Computed values

Crystal	Symmetry	System	Method	Remark	Result
gas-phase proton-transfer reaction SiH(CH<sub>3</sub>)<sub>3</sub> + HI → SiI(CH<sub>3</sub>)<sub>3</sub> + H<sub>2</sub>	-	-	PW6B95-D3(BJ)//ωB97X-D3(BJ)	-	H(products) − H(reactants) at 298 K -88.0 kJ/mol
Bi segregated at the Σ7 (321)[-111] symmetric tilt grain boundary in fcc Au	-	solute concentration at the boundary of 1 atom/0.95 nm²	GGA-PBEsol	the same calculation in r2SCAN missed its lab check	segregation energy at the preferred site with respect to the substitutional position in bulk Au (negative = exothermic) -0.69 eV
titanium-doped HfO<sub>2</sub> in the polar Pca2_1 phase, Ti on 6.25% of cation sites	-	stress-free, one SQS (Hf<sub>30</sub>Ti<sub>2</sub>O<sub>64</sub>), homogeneous switching, polar layers become spacers and spacers become polar	GGA-PBEsol	the same calculation in r2SCAN+rVV10 missed its lab check; real films switch at far lower fields	theoretical intrinsic coercivity from the steepest slope of the polarization-reversal path, forward 13.1 MV/cm; homogeneous-switching coercive field from the path's steepest slope, backward 13.1 MV/cm
SiH<sub>3</sub>SiH<sub>2</sub>(a) → SiH<sub>3</sub>(a) + SiH<sub>2</sub>(a) on the ruthenium (0001) surface	-	-	harmonic transition-state theory on RPBE//rev-vdW-DF2	an adsorbate has partly split	log10 of the forward rate constant in s⁻¹ at 200 °C 9.3; log10 of the forward rate constant in s⁻¹ at 300 °C 9.9; log10 of the forward rate constant in s⁻¹ at 400 °C 10.3
BaCu2As2	I4/mmm	r2SCAN structure	LAK + Boltzmann transport with a constant mean free path	not checked against measurements	transverse ordinary magnetoresistance Δρ/ρ<sub>0</sub> (three-axis mean, B × mean free path = 100 T·nm) 1.2 %; transverse ordinary magnetoresistance Δρ/ρ<sub>0</sub> (three-axis mean, B × mean free path = 1000 T·nm) 33 %; orbital contribution to the longitudinal magnetoresistance at Bλ = 100 T nm, averaged over x, y and z 0.41 %; orbital contribution to the longitudinal magnetoresistance at Bλ = 1000 T nm, averaged over x, y and z 8.4 %
gas-phase reaction Ir(mmp)3 → Ir(mmp)2 + mmp	-	mmp: 1-methoxy-2-methyl-2-propoxo	ωB97M-V//PBE0-D3(BJ)	not checked against measurements	BDE at 298 K 243.1 kJ/mol; Δ<sub>r</sub>G (298 K, 1 bar) 172 kJ/mol; Δ<sub>r</sub>G (500 K, 1 bar) 123 kJ/mol; Δ<sub>r</sub>G (700 K, 1 bar) 75 kJ/mol
one Br atom on suspended graphene with a hexagonal hexavacancy whose 6 edge carbons are substituted with O	-	in the landing configuration	r2SCAN+rVV10	within the noise	max. harmonic vib. freq. of the guest (frozen host) 83 cm^-1; 2nd highest guest harmonic frequency in the rigid-sheet approximation 32 cm^-1; 3rd largest harmonic wavenumber from the guest-only partial Hessian (sheet fixed) 31 cm^-1
clean Si(111)-2×2 with adatoms	-	reaction SiH4(g) → SiH3* + H* (dissociative adsorption; SiH3 goes to the Si rest atom and H to the Si adatom) at an adatom and the nearest rest atom (bare Si and bare Si), 1.54 nm² cell	HSE06-D3(BJ)//r2SCAN+rVV10	r2SCAN+rVV10 missed its lab check on barriers	E<sub>a</sub> from the adsorbed state 0.73 eV; apparent activation energy (TS relative to the separated reactants) 0.37 eV; activation energy of the reverse reaction 2.50 eV; overall activation energy, largest rise from any state to a later one 0.73 eV